Compound, System, Theory, Remark, Nearest-neighbour distance of O [Å], Coordination number of O
added oxygen atom in amorphous Ti38B25N37, "mean across simulation cells, at the energetically most favorable site", DFT (r2SCAN), "a most stable site has a host atom moved to another place, and a lower one may have been missed; a learned potential made the glass", 1.94, 3.7